Calculated properties

Q: What does r2SCAN+rVV10 give for SnSeS (C2/m, No. 12)?
A: The effective hole mass parallel to b is 0.24 m0, the hole effective mass along the a axis is 2.1 m0 and the out-of-plane hole effective mass (⊥ ab) is 4.2 m0.

Q: What does r2SCAN+rVV10 give for As$_2$OS$_2$ (P$\bar{1}$, No. 2)?
A: The hole eff. mass (19° from [1$\bar{1}$0]) is 0.95 m0, the hole eff. mass (6° from [110]) is 1.7 m0 and the hole effective mass m$_h$* at 6° from the (001) normal is 9.1 m0.

Task: estimate the r2SCAN+U result for Mg14ZnNiO16 (P4/mmm).
Answer: hole effective mass in the ab plane 15 m0 and m$_h$* along c 0.76 m0

Task: estimate the r2SCAN+U result for Mn$_2$Ti$_3$Nb(PO$_4$)$_6$ (R3, No. 146).
Answer: hole effective mass in the ab plane 46 m0 and m$_h$* along c 10 m0

Task: estimate the r²SCAN result for NaSrBeF$_5$ (C2/c, No. 15).
Answer: hole band mass in a direction inclined at 8° to [100] 25 m0

Task: estimate the r²SCAN result for Ca3Al2N4 (P212121).
Answer: hole effective mass along the a axis 8.3 m0, m$_h$* along c 14 m0 and effective hole mass parallel to b 16 m0

Task: estimate the r2SCAN+rVV10 result for C$_{13}$H$_{12}$N$_4$O$_4$ (P2$_1$, No. 4).
Answer: hole band mass in a direction inclined at 8° to [100] 3.3 m0, effective hole mass parallel to b 3.4 m0 and hole effective mass m$_h$* at 8° from the (001) normal 32 m0

Task: estimate the r2SCAN+rVV10 result for Na$_3$Fe(NH$_3$)(CN)$_5$·7H$_2$O (P$\bar{1}$, No. 2).
Answer: hole band mass in a direction inclined at 14° to [100] 45 m0

Q: What does r2SCAN+U+rVV10 give for CsTlCo$_2$Cl$_8$ (P$\bar{1}$, No. 2)?
A: The hole eff. mass (8° from [110]) is 6.2 m0, the hole eff. mass (16° from [1$\bar{1}$$\bar{1}$]) is 7.8 m0 and the hole eff. mass (23° from [1$\bar{1}$1]) is 18 m0.

Task: estimate the r2SCAN+rVV10 result for Cd$_3$GeBr$_8$ (R$\bar{3}$m, No. 166).
Answer: hole effective mass in the ab plane 1.8 m0 and m$_h$* along c 2.4 m0

Q: What does r2SCAN+U give for Tutton salt Rb$_2$Ni(SeO$_4$)$_2$·6H$_2$O?
A: The hole band mass in a direction inclined at 4° to [100] is 3.5 m0 and the hole effective mass m$_h$* at 4° from the (001) normal is 18 m0.

Q: What does r2SCAN+U give for Fr$_2$MnF$_4$ (I4/mmm, No. 139)?
A: The hole effective mass in the ab plane is 26 m0 and the m$_h$* along c is 35 m0.

Task: estimate the r²SCAN result for SrAl$_2$As$_2$ (P6$_3$/mmc, No. 194).
Answer: hole effective mass in the ab plane 0.56 m0 and m$_h$* along c 0.097 m0

Q: What does r²SCAN give for KVF6 (R-3)?
A: The hole effective mass in the ab plane is 7.6 m0 and the m$_h$* along c is 15 m0.

Task: estimate the r2SCAN+rVV10 result for Rb$_3$Ca$_2$Br$_2$Cl$_5$ (I4/mmm, No. 139).
Answer: hole effective mass in the ab plane 5.1 m0 and m$_h$* along c 21 m0

Task: estimate the r2SCAN+rVV10 result for TlGeICl$_2$ (Cm, No. 8).
Answer: effective mass of holes at 3° to the c-axis 0.070 m0, hole effective mass at 3° from the normal to the bc plane 0.27 m0 and effective hole mass parallel to b 0.29 m0